We ran HSE06 on r2SCAN geometries on an O atom (neighbours Ga at 1.87 Å (which has 4 O), Ga at 1.89 Å (4 O), Ga at 1.92 Å (3 O); 3.18 Å from the defect) at an O vacancy holding one H (charge 0; as H on metal; the missing O was bonded to 2 Ga and 1 Zn; nearest metals Ga at 1.8 Å, Ga at 2.0 Å, Zn at 2.4 Å, Ga at 3.6 Å and Ga at 3.6 Å) in amorphous Ga-Zn mixed oxide with a molar Ga-to-Zn ratio of 2:1 (remark: not checked against measurements; a learned potential made the glass; it may ionize in a larger cell; this form is never the stable one in HSE06) and found that its isotropic ¹⁷O hyperfine coupling is -97.0 MHz, its principal ¹⁷O hyperfine value (smallest in size) is -90.0 MHz, its principal ¹⁷O hyperfine value (middle in size) is -90.0 MHz and its principal ¹⁷O hyperfine value (largest in size) is -112 MHz.
When tungsten carbide (WC) in #187 (WC structure, under uniaxial compressive stress along [0001]) is calculated with r2SCAN, the volume change (at 0.8% compressive strain) is -0.5 %, the volume change (at 2% compressive strain) is -1.3 %, the volume change (at 4% compressive strain) is -2.5 %, the volume change (at 6% compressive strain) is -3.7 %, the volume change (at 8% compressive strain) is -4.8 % and the volume change (at 10% compressive strain) is -5.8 %.
When the Mg–C complex (Mg(Si)–C(i)) in 4H-silicon carbide in #186 (4H polytype, charge -1, spin 1/2, on the quasi-cubic site of Si, about Cs symmetry, nucleus: Mg with 5 C at 2.05 to 2.22 Å, part of the defect, 2.22 Å from the atom with the most spin) is calculated with DD-PBE0 on HSE06 geometries (remark: the isotropic part lacks core polarization), the isotropic ²⁵Mg hyperfine coupling a is 0.86 MHz and the axial ²⁵Mg hyperfine coupling b (A∥ = a + 2b) is 0.10 MHz.
We ran HSE06 on Pt on Si's site next to Sn on Si's site in diamond cubic Si in Fd-3m (charge +1, spin 1/2, about Cs symmetry, nucleus: Pt with 3 Si at 2.34 to 2.35 Å and 1 Sn at 2.59 Å, part of the defect, 2.35 Å from the atom with the most spin) (remark: transition-metal guests' couplings missed their lab check; much of the isotropic part may be the PAW potential's error; the orbital term is left out, and may be large) and found that its isotropic ¹⁹⁵Pt hyperfine coupling a is -224 MHz.
We ran HSE06 on r2SCAN+rVV10 geometries on an antiparallel bilayer of GaSe-type AlSe on GaSe in AbbA CbbC stacking (sites lettered from the bottom, anions in capitals, strained to a common lattice) (remark: not checked against measurements) and found that its valence band maximum relative to the vacuum above (at 0.18 of the way from Γ to K) is -6.018 eV, its share of the valence band maximum on layer 1 from the bottom is 61 %, its share of the valence band maximum on layer 2 from the bottom is 39 %, its conduction band minimum relative to the vacuum above (at M) is -3.733 eV, its share of the conduction band minimum on layer 1 from the bottom is 12 % and its share of the conduction band minimum on layer 2 from the bottom is 88 %.
We ran rev-vdW-DF2 on the reaction RhCp(CO)2* → Rh(CO)2* + (Cp)* on Rh(211) precovered with 7.3 CO per nm² (surface cell area 1.78 nm²) (remark: the barrier may be too high, as the path starts above the reactants' lowest state) and found that its Rh-C distance in the transition state (breaking bond) is 2.44 Å, its magnitude of the transition state's imaginary frequency (rigid slab) is 58 cm-1, its net Bader charge on the adsorbate in the transition state is -0.12 e and its zero-point correction to the forward barrier is 0.00 eV.
When InSb (F-43m) with Si replacing 6.25% of the In atoms (9.0×10²⁰ cm⁻³) (neutral impurity under periodic boundary conditions, site-symmetry group -43m, cell constrained to the undoped r2SCAN+rVV10 lattice) is calculated with r2SCAN (remark: not checked against measurements), the mean nearest-neighbor distance of Si is 2.659 Å, the displacement of Si from the lattice site is 0.00 Å and the mean nearest-neighbor distance of the replaced atom in the undoped host is 2.824 Å.
When a Ga atom (with a share of the trapped electrons; neighbours O at 1.94, 1.96 and 1.99 Å; nearest metal Zn at 2.49 Å; 2.6 Å from the defect) at interstitial H (charge -1; as a hydroxyl; nearest metals Ga at 2.4 Å, Ga at 2.5 Å, Ga at 2.5 Å, Ga at 2.6 Å and Zn at 2.6 Å) in amorphous Ga-Zn mixed oxide with a molar Ga-to-Zn ratio of 5:1 is calculated with LAK on r2SCAN geometries (remark: such values missed their lab check; a learned potential made the glass; metals trap two of the electrons; includes a lasting rearrangement of the glass), the quadrupole coupling C_Q of ⁷¹Ga is -29.7 MHz and the field-gradient asymmetry η is 0.26.
When interstitial H near the interface of amorphous La2O3 on amorphous SiO2 (4.2 Å into the amorphous SiO2 from interface 1, bonded to 1 O at charge +1, bonded to 1 Si at charge -1, Fermi level at the VBM of amorphous La2O3, against H2 molecules) is calculated with r2SCAN (remark: one site in one model; its depth differs with its charge; not checked against measurements), the formation energy (charge -1) is 3.51 eV.
When the reaction NH2(surface) + 1/2 Cl2(g) → Cl(surface) + 1/2 N2(g) + H2(g) on GaN (0001) face bearing NH3 on one in four first-layer Ga atoms and NH2 on all the others, once Cl has displaced 2.9 NH2/nm² (1.05 nm² surface cell) is calculated with rev-vdW-DF2//r2SCAN+rVV10 (remark: not checked against measurements; the polar slab has an unscreened field), the mean reaction energy (from zero up to this coverage) is -1.13 eV.
We ran TASK on an O vacancy near the interface of SiO2 on the polar faces of 4H-SiC (model 3) (3.8 Å into the amorphous SiO2 from interface 1, the Si face, (0001), of 4H-SiC against SiO2, at a site bonded to 2 Si) (remark: one site in one model; a metastable level in HSE06; includes a wider rearrangement of the stack; the carrier is trapped on other atoms nearby; its rebonding leaves an atom further out short of a bond; the same calculation in HSE06 missed its lab check) and found that its transition level above valence band of 4H-SiC (+1/0) is 0.49 eV.
When a surface Hf atom (bonded to 6 O, and to N of the adsorbate; 0.8 Å below the adsorbate-free surface's top heavy atom) beside the adsorbed product of the step SiH2(NEt2)2 → SiH2(NEt2)* + NEt2* on clean monoclinic HfO2(-111) slab (adsorbate coverage of 0.76 per nm²) is calculated with HSE06 ΔSCF on r2SCAN+rVV10 geometries (remark: its lab check passed, but had no case like this; its calibration, in a metal, may not carry over; the product may have lower forms; less sure for a transition metal in a compound), the core-level Hf 4f7/2 binding energy (from the vacuum level of the adsorbate-free surface, calibrated to one measured line) is 21.20 eV.
When La replacing Ti in the TiN(001)/m-HfO2(010)/TiN(001) stack with 7.5 additional O per square nanometre (electrode surface layer at interface 1, local coordination 5×N + 1×O, areal concentration 9.4×10¹³ cm⁻²) is calculated with PBEsol (remark: one site in one model; only its sign was checked against measurements), the shift of the electron barrier (positive if the effective work function rises) is -0.02 eV.
When a (100)-oriented surface of KTO (KTaO3) in #221 (cubic perovskite structure, 16.0 Å slab, relaxed in the 1×1 cell, cut between atomic planes 2.00 Å apart, with K and O outermost on one side and Ta and O on the other, on the side cut with K and O outermost, for the Ta atom 2.00 Å below the outermost atom) is calculated with r2SCAN (remark: may depend on the slab's thickness), the outward displacement from the bulk site is 0.15 Å, the lateral displacement from the bulk site is 0.00 Å, the Bader charge is 2.92 e and the shortest Ta-O distance is 1.831 Å.
We ran HSE06 on r2SCAN+rVV10 geometries on HfO2:Pr (6.25 cat%) in the monoclinic P21/c phase with compensating V_O on 1.56% of sites (cell and ions relaxed to zero stress, single Hf30Pr2O63 SQS cell) (remark: not checked against measurements) and found that its energy relative to the polar Pca21 phase is -43.3 meV per formula unit.
We ran LAK on r2SCAN geometries on a Zn atom (bonded to 5 O at 1.98 to 2.22 Å) in amorphous In-Ga-Zn-O (In:Ga:Zn = 3:2:1) (no defects, quench #6) (remark: such values missed their lab check; a learned potential made the glass) and found that its quadrupole coupling C_Q of ⁶⁷Zn is -8.4 MHz.